At the HSE level, Pt substituting for Zn in ZnTe (space group F4̄3m, #216) (1 in 16) shows a calculated largest energy gap near the Fermi level of 1.426 eV and a calculated HOMO-LUMO gap of 0.000 eV. Experiment gives undoped ZnTe (F-43m) a band gap of 2.26 eV (298 K).
At the r²SCAN level, half-Heusler HfRhAs (space group F4̄3m, #216) shows a calculated largest energy gap near the Fermi level of 0.697 eV and a calculated HOMO-LUMO gap of 0.697 eV.
At the rMS-RPBEl level, 2H-AgAlO₂ shows a calculated largest energy gap near the Fermi level of 1.632 eV and a calculated HOMO-LUMO gap of 1.632 eV. When AgAlO2 (orthorhombic β, Pna21) is measured, the band gap is 2.95 eV.
At the HSE level, a neutral O interstitial in K3CrO8 (space group I-42m) (24-atom cell) shows a calculated largest energy gap near the Fermi level of 3.259 eV, a calculated HOMO-LUMO gap of 3.259 eV, a total spin magnetic moment of the cell of 2 μB and a maximum site-projected spin moment of 1.399 μB.
At the PBEsol0 level, a neutral Zn-on-Mg antisite in MgZn₃SeTe₃ (space group Pmm2, #25) (32-atom cell) shows a calculated largest energy gap near the Fermi level of 2.629 eV and a calculated HOMO-LUMO gap of 2.629 eV.
According to DD-r2SCANH, P substituting for O (site 2 of 2) in Sc₃AlO₆ (space group R3̄, #148) (1 in 24) (remark: doubtful) has a calculated largest energy gap near the Fermi level of 2.718 eV.
At the HISS level, a neutral Mn-on-Cl antisite in HMnOCl (space group Cmc2₁, #36) (32-atom cell) shows a calculated largest energy gap near the Fermi level of 1.484 eV, a calculated HOMO-LUMO gap of 1.484 eV, a total spin magnetic moment of the cell of 4 μB and a maximum site-projected spin moment of 4.472 μB.
At the HSE level, HgGa₄Sb₄Se (space group Cm, #8) shows a calculated largest energy gap near the Fermi level of 0.492 eV and a calculated HOMO-LUMO gap of 0.492 eV.